Computed values

r2SCAN+rVV10 gives one N atom on free-standing monolayer h-BN with a four-atom hole (one N and its three neighbours) whose 6 rim atoms are replaced by O (as landed) a distance from the sheet's mid-plane of 1.98 Å, a Bader charge of N of -0.01 e, a magnetic moment in the PAW sphere of N of 2.07 μB, a shortest distance from the guest N to the sheet's O of 3.18 Å, a shortest distance from the guest N to the sheet's B of 3.46 Å and a largest displacement of an atom of the sheet of 0.05 Å.
r2SCAN+rVV10 predicts that one Ar atom on free-standing graphene with a four-atom hole (one C and its three neighbours) (at the transition state for permeation) has a distance from the sheet's mid-plane of 0.00 Å, a lateral distance from the defect's centre of 0.00 Å, a Bader charge of Ar of -0.02 e, a shortest distance from the guest Ar to the sheet's C of 2.42 Å, a widening of the opening (mean in-plane move of the nearest atoms away from the guest) of 0.18 Å and a largest displacement of an atom of the sheet of 0.23 Å.
r2SCAN+rVV10 predicts that lone Cr adatom on a suspended 1H-MoS₂ sheet, one layer thick, strained 6% in biaxial tension, with two nearest S vacancies on opposite surfaces (adsorbed state, relaxed) (remark: this method missed its lab check) has a distance from the sheet's mid-plane of 1.41 Å.
rev-vdW-DF2 predicts that lone sodium atom on a free-standing one-layer 1H-TaS₂ membrane with one vacant S column (two S atoms missing) (at its most stable site) has a distance from the sheet's mid-plane of 2.95 Å, a Bader charge of Na of 0.87 e, a Hirshfeld moment of Na of 0.03 μB, a net spin moment of 1.71 μB, a shortest Na-S distance of 3.06 Å and a shortest Na-Ta distance of 3.27 Å.